Computed values

According to HSE06, Mg₄HfGeO₈ [#216] has a computed band gap Eg of 5.15 eV.